First-principles data

r²SCAN+rVV10 with HSE06 band edges run on orthorhombic SrZrO3(010)/orthorhombic Sr2Nb2O7(010), coincidence cell 2 finished: VBO (SrZrO3 − Sr2Nb2O7) = 0.862 eV, CBO (SrZrO3 − Sr2Nb2O7) = 2.11 eV